Compound  Symmetry  System  Theory  Result
Hg3Te2At2  No. 199  -  r2SCAN+rVV10  calculated band gap 1.67 eV
CaMgMnBi2  No. 164  -  HSE06  calculated band gap 1.01 eV
LiMn2Ge  No. 129  -  r2SCAN  magnetic moment per atom 0.00 μB per atom
Mn4Bi3Sb  No. 187  transition: Curie  PBE force theorem, Monte Carlo  TC (magnetic force theorem) 599 K
ZnInGaS4  No. 156  -  HSEsol  magnetic moment per atom 0.00 μB per atom
La2Sn5  No. 65  -  PBE  formation energy -0.63 eV/atom
ordered Cs0.5Na0.5GaTe2  No. 21  -  HSEsol  V/N 32.8 Å³ per atom
KLiTe  No. 194  -  a fit to the RPA's screening (on r2SCAN's bands)  range-separation parameter of the model dielectric function 1.09 Å⁻¹
O3-NaTiO2  -  -  r2SCAN+U  density 3.87 g/cm^3; decomposition energy ΔEd (compound minus competing phases) -24 meV/atom
EuRe4B4  No. 86  -  PBE  density 13.24 g/cm^3; decomposition energy ΔEd (compound minus competing phases) 15 meV/atom; energy of cohesion 6.78 eV/atom; total density of states (TDOS) at EF 0.65 per eV per atom
Na3WCl6  No. 14  -  r2SCAN+rVV10  highest magnetic moment on any atom 1.80 μB; μ0M 0.00 T; min(E_non-FM) − EFM -3 meV per magnetic atom
K3NaO2  P42/mcm  -  HSE06  formation energy -0.98 eV/atom
LiBSe2  No. 122  -  r2SCAN  r2SCAN high-frequency relative permittivity 5.77
ThIr2Be2  No. 139  spin polarisation off  r2SCAN  G-modulus 62.9 GPa; Young's modulus of elasticity 165 GPa
YCuSi  No. 194  -  r2SCAN  density 5.37 g/cm^3; decomposition energy ΔEd (compound minus competing phases) -66 meV/atom; energy of cohesion 4.96 eV/atom; total density of states (TDOS) at EF 0.41 per eV per atom
CsAg2BS3  No. 59  -  evGW0  calculated band gap 2.40 eV